Simulation summary

With LAK with a full core hole on r2SCAN geometries, we obtain for an O atom (neighbours Zn at 1.99 Å (which has 4 O), In at 2.05 Å (4 O), In at 2.12 Å (5 O), Zn at 2.12 Å (4 O); 3.0 Å from the defect) at an O vacancy (charge 0; the missing O was bonded to 1 In, 1 Ga and 1 Zn; nearest metals Ga at 1.6 Å, Zn at 1.6 Å, In at 2.0 Å, In at 3.5 Å and Ga at 3.6 Å) in non-crystalline In–Ga–Zn oxide with [In]:[Ga]:[Zn] = 2:1:2 (1 eV smearing, energy calibration from the experimental ZnO peak position) (remark: not checked against measurements; a learned potential made the glass) an O K-edge XAS peak cross-section (1st of 2 peaks) of 0.79 Mb and a σ_abs at O K-edge peak 2 of 2 of 0.70 Mb.
Calculations on an O atom (neighbours Ga at 1.94 Å (which has 5 O), Zn at 2.05 Å (4 O), In at 2.21 Å (5 O), In at 2.23 Å (6 O); 2.57 Å from the defect) at an O vacancy (charge +2; the missing O was bonded to 3 In and 1 Zn; nearest metals Zn at 2.1 Å, In at 2.4 Å, In at 2.7 Å, In at 2.8 Å and Ga at 3.2 Å) in non-crystalline In–Ga–Zn oxide with [In]:[Ga]:[Zn] = 4:1:1 (1 eV smearing, energy calibration from the experimental ZnO peak position) with LAK with a full core hole on r2SCAN geometries (remark: not checked against measurements; a learned potential made the glass; includes a lasting rearrangement of the glass) yield an O K-edge XAS peak cross-section (1st of 2 peaks) of 1.03 Mb and a σ_abs at O K-edge peak 2 of 2 of 0.78 Mb.
With r2SCAN with a full core hole, we obtain for an O atom (of a hydroxyl; neighbours Zn at 1.98 Å (which has 4 O), Zn at 1.99 Å (5 O), In at 2.13 Å (5 O); H at 1.030 Å; 1.03 Å from the defect) at interstitial H (charge +1; as a hydroxyl; nearest metals Zn at 2.4 Å, Zn at 2.5 Å, Zn at 2.6 Å, Ga at 2.6 Å and In at 2.6 Å) in amorphous InGaZnO4 generated with a cooling rate of 270 K/ps (1 eV smearing, energy calibration from the experimental ZnO peak position) (remark: not checked against measurements; a learned potential made the glass) an O K-edge XAS peak cross-section (1st of 2 peaks) of 1.49 Mb and a σ_abs at O K-edge peak 2 of 2 of 0.34 Mb.
Calculations on an O atom (neighbours Ga at 1.92 Å (which has 5 O), In at 2.02 Å (5 O), In at 2.03 Å (6 O); 3.75 Å from the defect) at an O vacancy (charge 0; the missing O was bonded to 2 In, 1 Ga and 1 Zn; nearest metals Zn at 1.4 Å, In at 2.3 Å, In at 2.4 Å, Ga at 2.4 Å and Zn at 3.5 Å) in amorphous In-Ga-Zn oxide (In:Ga:Zn = 2:1:1) (1 eV broadening, energy scale calibrated to ZnO's measured peak) with LAK with a full core hole on r2SCAN geometries (remark: not checked against measurements; a learned potential made the glass; it may ionize in a larger cell) yield an O K-edge XAS peak cross-section (1st of 4 peaks) of 0.81 Mb, a σ_abs at O K-edge peak 2 of 4 of 0.75 Mb, a photoabsorption cross-section σ at the 3rd of 4 O K-edge peaks of 0.45 Mb and an O K-edge absorption cross section at the 4th of 4 peaks of 0.41 Mb.
Calculations on an O atom (neighbours Ga at 1.84 Å (which has 4 O), In at 2.08 Å (5 O), In at 2.13 Å (5 O); 2.16 Å from the defect) at an O vacancy (charge +2; the missing O was bonded to 4 In; nearest metals In at 2.3 Å, In at 2.3 Å, In at 2.5 Å, In at 3.0 Å and In at 3.2 Å) in a-In-Ga-O (cation ratio In:Ga = 3:1) (1 eV smearing, energy calibration from the experimental ZnO peak position) with r2SCAN with half a core hole (remark: not checked against measurements; a learned potential made the glass; includes a lasting rearrangement of the glass) yield an O K-edge XAS peak cross-section (1st of 2 peaks) of 1.36 Mb and a σ_abs at O K-edge peak 2 of 2 of 0.40 Mb.
With r2SCAN with a full core hole, we obtain for an O atom (neighbours Ga at 1.85 Å (which has 4 O), Ga at 1.88 Å (3 O), Zn at 2.01 Å (5 O); 2.78 Å from the defect) at an O vacancy (charge 0; the missing O was bonded to 1 In, 1 Ga and 1 Zn; nearest metals Ga at 1.4 Å, In at 1.8 Å, Zn at 2.5 Å, In at 3.5 Å and In at 3.5 Å) in non-crystalline In–Ga–Zn oxide with [In]:[Ga]:[Zn] = 1:1:4 (1 eV smearing, energy calibration from the experimental ZnO peak position) (remark: not checked against measurements; a learned potential made the glass) an O K-edge XAS peak cross-section (1st of 3 peaks) of 1.18 Mb, a σ_abs at O K-edge peak 2 of 3 of 1.18 Mb and a photoabsorption cross-section σ at the 3rd of 3 O K-edge peaks of 0.45 Mb.
Calculations on an O atom (of a hydroxyl; neighbours Ga at 1.84 Å (which has 4 O), Ga at 1.87 Å (5 O); H at 1.006 Å; 1.01 Å from the defect) at interstitial H (charge +1; as a hydroxyl; nearest metals Ga at 2.3 Å, Ga at 2.4 Å, Ga at 2.4 Å, Ga at 2.8 Å and Ga at 3.0 Å) in amorphous Ga2O3 (1 eV smearing, energy calibration from the experimental ZnO peak position) with r2SCAN with a full core hole (remark: not checked against measurements; a learned potential made the glass) yield an O K-edge XAS peak cross-section (1st of 2 peaks) of 1.11 Mb and a σ_abs at O K-edge peak 2 of 2 of 1.30 Mb.
Calculations on an O atom (neighbours Ga at 1.93 Å (which has 4 O), In at 2.08 Å (5 O), In at 2.22 Å (6 O), In at 2.32 Å (6 O); 2.05 Å from the defect) at an O vacancy (charge +2; the missing O was bonded to 4 In; nearest metals In at 2.1 Å, In at 2.2 Å, In at 2.5 Å, In at 2.7 Å and Ga at 3.7 Å) in amorphous In-Ga oxide (In:Ga = 1:1) (1 eV broadening, energy scale calibrated to ZnO's measured peak) with LAK with a full core hole on r2SCAN geometries (remark: not checked against measurements; a learned potential made the glass) yield an O K-edge XAS peak cross-section (1st of 3 peaks) of 1.28 Mb, a σ_abs at O K-edge peak 2 of 3 of 0.77 Mb and a photoabsorption cross-section σ at the 3rd of 3 O K-edge peaks of 0.39 Mb.
Calculations on an O atom (neighbours Zn at 2.00 Å (which has 4 O), In at 2.10 Å (5 O), In at 2.11 Å (6 O), Zn at 2.13 Å (4 O); 2.59 Å from the defect) at an O vacancy (charge 0; the missing O was bonded to 2 In and 2 Zn; nearest metals In at 1.4 Å, Zn at 2.2 Å, Zn at 2.6 Å, Zn at 2.6 Å and In at 2.7 Å) in non-crystalline In–Ga–Zn oxide with [In]:[Ga]:[Zn] = 5:1:6 (1 eV smearing, energy calibration from the experimental ZnO peak position) with r2SCAN with a full core hole (remark: not checked against measurements; a learned potential made the glass) yield an O K-edge XAS peak cross-section (1st of 3 peaks) of 1.04 Mb, a σ_abs at O K-edge peak 2 of 3 of 0.71 Mb and a photoabsorption cross-section σ at the 3rd of 3 O K-edge peaks of 0.47 Mb.
Calculations on an O atom (neighbours Ga at 2.03 Å (which has 5 O), In at 2.07 Å (5 O), In at 2.16 Å (5 O)) in non-crystalline In–Ga–Zn oxide with [In]:[Ga]:[Zn] = 4:2:3 (defect-free, melt-quenched sample 2, broadened by 1 eV, energy scale aligned to the experimental peak of ZnO) with LAK with a full core hole on r2SCAN geometries (remark: not checked against measurements; a learned potential made the glass) yield an O K-edge XAS peak cross-section (1st of 4 peaks) of 0.78 Mb, a σ_abs at O K-edge peak 2 of 4 of 0.66 Mb, a photoabsorption cross-section σ at the 3rd of 4 O K-edge peaks of 0.62 Mb and an O K-edge absorption cross section at the 4th of 4 peaks of 0.62 Mb.
Calculations on an O atom (of a hydroxyl; neighbours In at 2.17 Å (which has 6 O), In at 2.35 Å (6 O); H at 0.995 Å; 0.99 Å from the defect) at interstitial H (charge +1; as a hydroxyl; nearest metals In at 2.4 Å, In at 2.4 Å, In at 2.8 Å, In at 2.9 Å and In at 3.3 Å) in amorphous In2O3 (1 eV smearing, energy calibration from the experimental ZnO peak position) with LAK with a full core hole on r2SCAN geometries (remark: not checked against measurements; a learned potential made the glass) yield an O K-edge XAS peak cross-section (1st of 4 peaks) of 0.83 Mb, a σ_abs at O K-edge peak 2 of 4 of 1.06 Mb, a photoabsorption cross-section σ at the 3rd of 4 O K-edge peaks of 1.07 Mb and an O K-edge absorption cross section at the 4th of 4 peaks of 0.40 Mb.
With r2SCAN with half a core hole, we obtain for an O atom (neighbours Ga at 1.80 Å (which has 4 O), In at 2.14 Å (6 O), In at 2.15 Å (5 O)) in amorphous In-Ga-Zn oxide (In:Ga:Zn = 1:2:1) (defect-free, quenched sample 1, 1 eV broadening, energy scale calibrated to ZnO's measured peak) (remark: not checked against measurements; a learned potential made the glass) an O K-edge XAS peak cross-section (1st of 2 peaks) of 1.05 Mb and a σ_abs at O K-edge peak 2 of 2 of 1.13 Mb.
Calculations on an O atom (of a hydroxyl; neighbours Zn at 1.96 Å (which has 5 O), Zn at 2.05 Å (4 O), In at 2.25 Å (5 O); H at 0.976 Å; 0.98 Å from the defect) at interstitial H (charge +1; as a hydroxyl; nearest metals Zn at 2.3 Å, Zn at 2.5 Å, In at 2.7 Å, Zn at 2.7 Å and In at 2.9 Å) in amorphous In-Zn oxide (In:Zn = 1:1) (1 eV broadening, energy scale calibrated to ZnO's measured peak) with r2SCAN with a full core hole (remark: not checked against measurements; a learned potential made the glass; includes a lasting rearrangement of the glass) yield an O K-edge XAS peak cross-section (1st of 2 peaks) of 1.39 Mb and a σ_abs at O K-edge peak 2 of 2 of 0.47 Mb.
With r2SCAN with a full core hole, we obtain for an O atom (of a hydroxyl; neighbours Zn at 1.98 Å (which has 4 O), Zn at 2.05 Å (4 O), Zn at 2.21 Å (4 O); H at 0.969 Å; 0.97 Å from the defect) at interstitial H (charge +1; as a hydroxyl; nearest metals Zn at 2.4 Å, Zn at 2.4 Å, Zn at 2.5 Å, Zn at 2.9 Å and Zn at 2.9 Å) in a-In-Zn-O (cation ratio In:Zn = 1:3) (1 eV smearing, energy calibration from the experimental ZnO peak position) (remark: not checked against measurements; a learned potential made the glass) an O K-edge XAS peak cross-section (1st of 2 peaks) of 1.37 Mb and a σ_abs at O K-edge peak 2 of 2 of 1.03 Mb.
Calculations on an O atom (neighbours Ga at 1.87 Å (which has 4 O), Zn at 1.88 Å (3 O), Zn at 1.91 Å (4 O); 2.86 Å from the defect) at an O vacancy (charge +2; the missing O was bonded to 2 In and 2 Zn; nearest metals In at 2.4 Å, Zn at 2.5 Å, Zn at 2.5 Å, In at 2.7 Å and Zn at 3.0 Å) in non-crystalline In–Ga–Zn oxide with [In]:[Ga]:[Zn] = 5:1:3 (1 eV smearing, energy calibration from the experimental ZnO peak position) with r2SCAN with a full core hole (remark: not checked against measurements; a learned potential made the glass) yield an O K-edge XAS peak cross-section (1st of 4 peaks) of 0.87 Mb, a σ_abs at O K-edge peak 2 of 4 of 0.85 Mb, a photoabsorption cross-section σ at the 3rd of 4 O K-edge peaks of 0.55 Mb and an O K-edge absorption cross section at the 4th of 4 peaks of 0.43 Mb.
With r2SCAN with half a core hole, we obtain for an O atom (neighbours Ga at 1.82 Å (which has 5 O), Zn at 1.91 Å (4 O), Zn at 2.07 Å (5 O)) in amorphous In-Ga-Zn oxide (In:Ga:Zn = 1:3:2) (defect-free, quenched sample 4, 1 eV broadening, energy scale calibrated to ZnO's measured peak) (remark: not checked against measurements; a learned potential made the glass) an O K-edge XAS peak cross-section (1st of 4 peaks) of 0.97 Mb, a σ_abs at O K-edge peak 2 of 4 of 1.03 Mb, a photoabsorption cross-section σ at the 3rd of 4 O K-edge peaks of 1.01 Mb and an O K-edge absorption cross section at the 4th of 4 peaks of 0.46 Mb.
With r2SCAN with a full core hole, we obtain for an O atom (neighbours Ga at 1.84 Å (which has 4 O), Zn at 1.89 Å (3 O), In at 2.06 Å (5 O); 2.56 Å from the defect) at an O vacancy (charge +2; the missing O was bonded to 1 In and 3 Zn; nearest metals Zn at 2.2 Å, In at 2.4 Å, Zn at 2.8 Å, Ga at 3.0 Å and Zn at 3.0 Å) in non-crystalline In–Ga–Zn oxide with [In]:[Ga]:[Zn] = 1:3:6 (1 eV smearing, energy calibration from the experimental ZnO peak position) (remark: not checked against measurements; a learned potential made the glass) an O K-edge XAS peak cross-section (1st of 3 peaks) of 1.15 Mb, a σ_abs at O K-edge peak 2 of 3 of 0.80 Mb and a photoabsorption cross-section σ at the 3rd of 3 O K-edge peaks of 0.50 Mb.
With LAK with a full core hole on r2SCAN geometries, we obtain for an O atom (neighbours In at 2.01 Å (which has 5 O), Ga at 2.04 Å (5 O), In at 2.12 Å (6 O), In at 2.20 Å (5 O)) in non-crystalline In–Ga–Zn oxide with [In]:[Ga]:[Zn] = 10:1:1 (defect-free, melt-quenched sample 3, broadened by 1 eV, energy scale aligned to the experimental peak of ZnO) (remark: not checked against measurements; a learned potential made the glass) an O K-edge XAS peak cross-section (1st of 2 peaks) of 0.79 Mb and a σ_abs at O K-edge peak 2 of 2 of 0.89 Mb.